Q: What does r2SCAN+rVV10 give for a free-standing (011) slab of polar orthorhombic (Pca21) HfO2 with 8 cation layers (polar c direction, ε∥ = -1.5% (biaxial), both faces bare, their signs taken from the polarization as cut) (remark: not checked against measurements; the film left that phase as it relaxed, and what it became depends on the search)?
A: The average bond length d_avg of O coordinated to 3 metal atoms at the surface with negative polarization charge is 2.13 Å and the mean net atomic charge from Bader analysis for oxygen bonded to 3 cations on the face at the negative end of the polarisation is -1.31 e.

Task: estimate the r2SCAN+rVV10 result for a freestanding (-101)-oriented monoclinic Hf0.5Zr0.5O2 (P21/c) thin film with a thickness of 8 cation layers (ordered in alternate Hf and Zr planes, surface peroxide formed by adding 1 O per face to a 35 Å² cell) (remark: not checked against measurements).
Answer: ⟨dM–O⟩ for μ_3-O at the higher-E_vac surface 2.10 Å, average net Bader charge of O with 3 cation neighbors at the face with the higher E_vac -1.31 e, mean bond length of peroxide O bound to 1 cation (at the face with the higher vacuum level) 1.99 Å, mean Bader charge of peroxide O bound to 1 cation (at the face with the higher vacuum level) -0.55 e, mean bond length of peroxide O bound to 2 cations (at the face with the higher vacuum level) 2.23 Å and mean Bader charge of peroxide O bound to 2 cations (at the face with the higher vacuum level) -0.70 e